Calculated properties

An O atom (neighbours Zn at 1.96 Å (which has 4 O), Zn at 1.97 Å (4 O), In at 2.06 Å (4 O); 2.31 Å from the defect) at interstitial H (charge -1; as H on metal; nearest metals In at 1.8 Å, Zn at 2.0 Å, In at 2.2 Å, In at 2.7 Å and Zn at 2.8 Å) in InGaZnO$_{4}$ (amorphous) was studied in HSE06 ΔSCF on r2SCAN geometries (remark: not checked against measurements; a learned potential made the glass; usually not the lowest form at this charge; without the cell's charged background, about 0.2 eV higher per unit of positive charge), where its O 1s binding energy relative to the average for oxygen in the defect-free film equals -0.83 eV.

An O atom (in Cl3MoO; bonded to Mo) of reacted MoOCl4 (split into Cl3MoO (on O and Ru) and Cl (on Ru)) on Ru(0001) surface with a 1/4 ML p(2×2) oxygen adlayer in hcp hollow sites (adsorbate coverage of 0.99 per nm²) was studied in r2SCAN ΔSCF on r2SCAN+rVV10 geometries (remark: not checked against measurements; other products may be lower), where its O 1s XPS chemical shift referenced to O bonded to Mo in the free MoOCl$_{4}$ molecule after addition of the adsorbate-free surface's work function equals -3.80 eV, its O 1s initial-state shift vs. Mo-bound O in MoOCl$_{4}$(g), adsorbate-free surface work function added equals -1.23 eV and its final-state component ΔE$_{final}$ of the O 1s shift from O bonded to Mo in MoOCl$_{4}$ gas, after addition of the work function of the surface without adsorbate equals -2.57 eV.

A complex of a native O interstitial and Ga on the Al site in α-Al$_{2}$O$_{3}$ (charge -2, atom: O with 4 Al at 1.87 to 1.92 Å and 4 O at 2.14 to 2.43 Å, part of the defect) was studied in r2SCAN ΔSCF (remark: such values missed their lab check), where its O 1s core-level binding energy shift from the defect-free crystal equals -2.12 eV, its initial-state contribution to the O 1s core-level shift relative to the perfect crystal equals -2.11 eV and its screening contribution to the O 1s binding-energy shift with respect to the pristine crystal equals -0.01 eV.

Within HSE06 ΔSCF on r2SCAN geometries, Ta on the Sn site in rutile SnO$_{2}$ (P4$_{2}$/mnm) (charge +1, atom: O with 1 Ta at 2.00 Å and 2 Sn at 2.11 to 2.12 Å, 2.0 Å from the defect) (remark: such values missed their lab check) is found to have an O 1s core-level binding energy shift from the defect-free crystal of 0.56 eV.

Within r2SCAN ΔSCF on HSE06 geometries, an O atom (bonded to 2 Si at 1.60 to 1.61 Å with an angle of 148°; 5.7 Å into the amorphous SiO2 from the interface) in a stack of model 2 of the amorphous SiO$_{2}$/amorphous InGaZnO$_{4}$ heterostructure (remark: atoms' shifts narrowly missed their lab check; one small model of the interface; includes this model's interface dipole) is found to have an O 1s core-electron binding energy shift (ΔCEBE), with the a-InGaZnO$_{4}$ interior average set to zero of 1.85 eV.

Within LAK ΔSCF on r2SCAN geometries, an O atom (neighbours Zn at 2.00 Å (which has 5 O), In at 2.03 Å (5 O), In at 2.05 Å (4 O); 2.31 Å from the defect) at an O vacancy (charge +2; the missing O was bonded to 2 In and 2 Zn; nearest metals In at 2.1 Å, Zn at 2.6 Å, Zn at 2.6 Å, In at 2.7 Å and Zn at 3.2 Å) in a-In-Zn-O (cation ratio In:Zn = 1:3) (remark: not checked against measurements; a learned potential made the glass; includes a lasting rearrangement of the glass; without the cell's charged background, about 0.2 eV higher per unit of positive charge) is found to have an O 1s binding energy relative to the average for oxygen in the defect-free film of 0.44 eV.

An O atom (bonded to 1 Si at 1.64 Å and 1 As at 1.83 Å with an angle of 147°; bonded to the added As; at the Si/SiO2 interface at the channel's upper face) at a Si dangling bond (backed by two Si and one O) with As in place of the Si (charge 0; 0.5 Å into the Si from the Si/SiO2 interface at the channel's upper face) in a stack of HfO2/SiO2 on Si(001) was studied in r2SCAN ΔSCF on HSE06 geometries (remark: atoms' shifts narrowly missed their lab check; one small model of the interface), where its O 1s chemical shift relative to the same atom in the absence of the defect equals -0.54 eV.

Within r2SCAN ΔSCF on HSE06 geometries, an O atom (bonded to 2 Si at 1.63 Å with an angle of 128°; 3.2 Å from the defect's centre; 2.1 Å into the amorphous SiO2 from the interface) at an O dangling bond (backed by one Si) with Cl in place of the O (charge 0; 4.0 Å into the amorphous SiO2 from the interface) in a stack of SiO$_{2}$ on (001) silicon (remark: atoms' shifts narrowly missed their lab check; one small model of the interface) is found to have an E$_{B}$ − ⟨E$_{B}$⟩ for O 1s (average taken inside the amorphous SiO$_{2}$ without the defect) of -0.57 eV.